| formula | symmetry | method | result |
|---|---|---|---|
| Sr2CuGa | P21/m | r²SCAN | bare conduction-electron plasma energy Ep 2.38 eV; minimum unscreened plasma energy over polarizations 1.27 eV; lowest plasmon frequency 10.03 eV; localised surface plasmon Q factor (−ε1/ε2) for 633 nm light 0.36; absorptance averaged over the solar spectrum in the opaque limit 44 %; visible transmittance T_vis at a film thickness of 10 nm 46 % |
| HgUO8Te2 | C2/m | r2SCAN+rVV10 | effective density of states at the valence band edge at room temperature 4.1e+19 cm^-3; energy separation ΔE to the next valence band 0.70 eV |
| TaCoRuZn intermetallic | F-43m | r²SCAN | Pugh ratio (K/G) 2.11; longitudinal speed of sound 5.36 km s⁻¹; shear wave velocity 2.89 km s⁻¹; mean acoustic wave velocity 3.22 km s⁻¹; characteristic Debye temperature Θ 403 K; κL,min 1.1 W/mK |
| Ba3Ga2Sn7 intermetallic | P2/m | r²SCAN | Im ε_inter at ħω = 0.5 eV 58; Im ε_inter at ħω = 0.75 eV 44; Im ε_inter at ħω = 1 eV 42; Im ε_inter at ħω = 1.25 eV 35; Im ε_inter at ħω = 1.5 eV 27; Im ε_inter at ħω = 2 eV 21 |
| lanthanum iridium zinc arsenide (La2Ir3ZnAs4) | P-4m2 | r²SCAN | distance between the nearest iridium and arsenic atoms 2.46 angstrom; distance between the nearest zinc and arsenic atoms 2.58 angstrom; distance between the nearest lanthanum and arsenic atoms 3.27 angstrom |
| Hf2CrIr intermetallic | P4/mmm | r²SCAN | magnetization M 0.3 Bohr magnetons per atom |
| inverse spinel NiFe2O4 | Imma | r²SCAN | average spin moment per Ni atom including induced moments 1.85 μB |
| LaPd8Bi2 | Immm | r²SCAN | Re(ε) at 633 nm -7.4; dielectric loss factor ε″ at 633 nm wavelength 19 |